According to HSE06+D3, CaZn2P2 (P-3m1) has an electronic permittivity of 9.03, a lowest optical vibration at Γ of 102 cm⁻¹ and a highest vibration at Γ, with the longitudinal shift of 366 cm⁻¹.
At the r2SCAN+rVV10 level, BaHg (Pm-3m) shows a width of the clear window above the lowest plasmon of 0.00 eV, a width of the hyperbolic range of photon energy of 0.00 eV, a chroma C* of 6, a lightness L* of 83, a redness a* of 0.00 and a yellowness b* of -6.
According to r²SCAN, KGeTaO5 (C2/c) has a net moment of 0.00 μB per atom.
According to r²SCAN, HfFe4P12 (Im-3) has a bulk modulus of 172 GPa.
According to r²SCAN, Ra2GaSi3H (P3m1) has a volume of 24.4 Å³ per atom.
According to r²SCAN, ScNbB4 (Pmmm) has a net moment of 0.00 μB per atom.
At the PBEsol level, KAcHf2O6 (Pmn21) shows a calculated least direct gap of 3.88 eV.
At the r2SCAN, of the electrons alone, at long wavelengths level, KHgSnF6 (P1) shows a refractive index of 1.512 and a birefringence of 0.118.